Calculated properties

bare Ru(0001), reaction RuCpEt(CO)2 → Ru(C5H5)Et(CO)* + CO* (RuCpEt(CO)2 = dicarbonyl(cyclopentadienyl)(ethyl)ruthenium) at a full inhibitor layer of butanethiol (bound by BuSH → C4H9S* + ½ H2; 5.7 per nm²), less one molecule per cell,, 1.57 nm² cell
functional: r2SCAN+rVV10
remark: the inhibitors move aside, over an unknown barrier
TS Ru···C distance, shorter reacting contact: 1.88 angstrom
longer reacting Ru-C distance at the transition state: 2.64 angstrom

clean Cu(111), reaction Ru(tmm)(CO)3 → Ru(tmm)(CO)2* + CO* (Ru(tmm)(CO)3 = tricarbonyl(trimethylenemethane)ruthenium) at a full inhibitor layer of benzotriazole (bound by benzotriazole → C6H4N3* + ½ H2; 4.7 per nm²), less one molecule per cell,, 1.48 nm² supercell
functional: r2SCAN+rVV10
remark: the inhibitors move aside, over an unknown barrier
reacting Ru-C distance at the transition state: 2.64 angstrom
reacting Ru-Cu distance at the transition state: 2.83 angstrom
reacting C-Cu distance at the transition state: 1.87 angstrom